Formula & Symmetry & Method & Result \\
\hline
Sc2Ti4Si3N3 & C2/c & DFT (r2SCAN) & permittivity at 633 nm (ε1) -0.56; permittivity at 633 nm (ε2) 17 \\
Rb2Ni2CoS4 & Fmmm & DFT (r2SCAN) & electrons per atom (filled shells, S 3p) 4.8; band centre from the valence band top (filled shells, S 3p) -4.19 eV \\